{"formula": "amorphous InGaZnO4 with 6.9 OH per nm²", "case": "O atom (in C6H15O3Si; bonded to C and Si) of the adsorbed product of the step O-H* + Si(OEt)4 → O-Si(OEt)3* + EtOH, coverage 0.86 per nm²", "xc": "r2SCAN ΔSCF on r2SCAN+rVV10 geometries", "remark": "not checked against measurements; one small patch, and a learned potential made the glass; the surface is metastable, as it has a lower form; the product may have lower forms", "O 1s BE shift from O bonded to C and Si in TEOS vapor [eV]": -0.73, "initial-state part of the O 1s shift (relative to O bonded to C and Si in gaseous Si(OEt)4) [eV]": 0.09, "final-state (screening) part of the O 1s shift (relative to O bonded to C and Si in gaseous Si(OEt)4) [eV]": -0.82}